Calculated properties

PBE predicts that GeSi₅N₈ (space group Pm, no. 6) has a lattice constant a of 7.718 Å, a lattice constant b of 2.955 Å, a lattice constant c of 7.741 Å, a density of 3.523 g/cm³, a mean distance to the nearest neighbour of 1.750 Å and a β of the conventional cell of 119.8 °.
PBEsol gives Ta5N6 (space group P63/mcm) (+2% biaxial strain in the (0001) plane) a strain normal to the (0001) plane of -1.302 %.
PBE predicts that CoNi3O4 (space group Cmmm) (+2% uniaxial strain along [001]) has a lattice constant a of 5.984 Å, a lattice constant b of 8.353 Å, a lattice constant c of 3.056 Å, a density of 6.502 g/cm³, a mean distance to the nearest neighbour of 2.086 Å and a shortest distance from Co to its first shell of neighbours of 2.079 Å.
MACE-MPA-0 (machine-learned potential) predicts that LuCu₂InO₄ (space group P-3m1, no. 164) has an elastic constant C44 of 17.94 GPa, a Poisson's ratio (Hill average) of 0.363, a longitudinal speed of sound in a polycrystal of 4.911 km/s, a transverse speed of sound in a polycrystal of 2.279 km/s and an elastic Debye temperature of 312.4 K.
SCAN gives LMP (LiMnPO₄) (space group R-3, no. 148) (remark: not the ground state; doubtful: it includes the strain energy of another functional's geometry) an energy relative to the Pnma structure of 87.37 meV/atom.
PET-MAD-S 1.6 (machine-learned potential) gives mercury indium selenide (HgIn₂Se₄) (space group I-4, no. 82) (ε_biax = +0.75% in the (001) plane) a lowest optical phonon at the zone centre (negative if imaginary) of 40.84 cm⁻¹.
WC gives FeNiGe₂ (space group Pmc2₁, no. 26) (ε_biax = -2.25% in the (001) plane) a calculated band gap of 0.00 eV.
PBEsol predicts that ZrTiSi4 (space group Amm2) has a density of states within about 0.2 eV of the Fermi level of 0.231 states/eV per atom.
PBE gives GeSi₉ (space group R3m, no. 160) (uniaxially strained by -1% along [1-100]) a lattice constant c of 47.63 Å, a density of 2.624 g/cm³, a mean distance to the nearest neighbour of 2.365 Å, a shortest distance from Ge to its first shell of neighbours of 2.383 Å, a longest distance from Ge to its first shell of neighbours of 2.422 Å and a mean transverse strain of 0.205 %.
rigid-ion Morse (force field) gives Sc₂Ti₂O₇ (space group C2/m, no. 12) (ε_biax = +0.75% in the (010) plane) an energy relative to the unstrained cell of 0.873 meV/atom and a mean in-plane stress, positive in tension of 1.404 GPa.
r2SCAN gives TiWAl (space group P-6m2, no. 187) a volume of 15.8 Å³ per atom.
PBE gives Sc₂H₃P₃O₉ (space group P6₃/m, no. 176) (ε_biax = -1.5% in the (0001) plane) a calculated smallest direct gap of 4.732 eV.
LDA predicts that NaCs₃H₄ (space group Pmmm, no. 47) has a lowest optical phonon at the zone centre (negative if imaginary) of -360.3 cm⁻¹.
PW91 predicts that NiRhAl₂ (space group P4/mmm, no. 123) has a volume of 13.0 Å³ per atom.
PET-OMat-S (machine-learned potential) predicts that rhombohedral elemental antimony (space group R-3m, no. 166) (ε_biax = +3.6% in the (0001) plane) has a lowest optical phonon at the zone centre (negative if imaginary) of 100.1 cm⁻¹.
revTPSS predicts that InGaAlSb₃ (space group P3m1, no. 156) has a formation energy of -0.06 eV per atom.